fully quasi-harmonic phonons in HSE06 (with r2SCAN's k-mesh correction) predicts that Zn$_3$InAlO$_6$ (R3m) has a mean linear thermal expansivity at T = 300 K from fully quasi-harmonic HSE06 phonons of 5.6 10⁻⁶/K.
DFT (r2SCAN) predicts that Ca3ZnO4 (R-3c) has a bulk modulus K of 109 GPa.
r2SCAN+rVV10 gives the (001) facet of AgZn$_2$InTe$_4$ (I$\bar{4}$2m) a surface energy per unit area of 0.47 J m-2.
DFT (r2SCAN) predicts that HfZr2C2 (Fddd) has a redness minus yellowness (a* − b*) of -2.1.
DFT (r2SCAN) predicts that S4N4 (I-42m) has an E$_{form}$ of 0.61 eV atom⁻¹. As measured, S4N4 (P21/c) has a formation enthalpy of 460.2 kJ/mol.
r2SCAN+rVV10 predicts that Cu$_2$CdSiTeSe$_3$ (Cm) has a largest principal value of the r2SCAN BTE lattice thermal conductivity tensor at 300 K of 3.49 W m⁻¹ K⁻¹.
r2SCANh predicts that Ca$_3$Bi$_2$Te$_6$ (R$\bar{3}$m) has a static relative permittivity of 29.0.
an optimally tuned hybrid (PBE-based, with a spin-orbit correction) gives Zn2SnSiP4 (I-4) a calculated smallest vertical gap minus fundamental gap at the optimally tuned hybrid level of 0.24 eV.